{"formula": "ScZrCoZn", "sg": "P4mm", "xc": "r2SCAN", "atomic volume [Å^3/atom]": 17.3}
{"formula": "BaMn2Ti2O7", "sg": "Imm2", "xc": "r2SCAN+U shifted to the HSE06 gap", "RI (long-wavelength limit)": 2.06, "high-frequency dielectric constant ε∞": 4.24, "n(589 nm)": 2.13, "Δn(λ → ∞)": 0.054, "589 nm birefringence": 0.068, "Abbe number Vd": 21}
{"formula": "MgHf4Ir5", "sg": "P4/mmm", "xc": "r2SCAN", "plasma energy [eV]": 5.44, "rms band velocity at the Fermi level [×10⁵ m/s]": 6.17, "ρ0λ product [×10⁻¹⁶ Ω m²]": 10.6, "lowest Drude plasma frequency [eV]": 1.43, "ωp,max [eV]": 6.59, "ρ0λ along the best axis [×10⁻¹⁶ Ω m²]": 7.25}
{"formula": "Mn2P3O10", "sg": "P21/m", "xc": "r2SCAN+U", "density [g/cm^3]": 3.38}
{"formula": "Ca2ZnSn", "sg": "Amm2", "xc": "r2SCAN", "450 nm reflectance [%]": 41, "550 nm reflectance [%]": 38, "633 nm reflectance [%]": 48, "650 nm reflectance [%]": 51}
{"formula": "AgCuGeSe3", "sg": "Cc", "xc": "HSE06 + SOC", "electron effective mass [m_0]": 0.10}
{"formula": "Ir4Ba3Ge16", "sg": "I4/mmm", "xc": "r2SCAN", "Ba 5d PDOS at EF (states/eV/Ba atom)": 0.31, "Ir 5d PDOS at EF (states/eV/Ir atom)": 0.42, "Ge 4s PDOS at EF (states/eV/Ge atom)": 0.059, "Ge 4p PDOS at EF (states/eV/Ge atom)": 0.43}
{"formula": "Bi2OS2", "sg": "Ibam", "xc": "r2SCAN+rVV10 shifted to the HSE06 gap", "calculated blueshift of the absorption onset from the bandgap [eV]": 0.40, "direct absorption onset at α = 10 μm⁻¹ [eV]": 2.51, "α at 589 nm (direct transitions only) [per μm]": 0.00, "ideal solar cell efficiency for a 0.5 μm thick absorber with direct absorption only [%]": 13.0}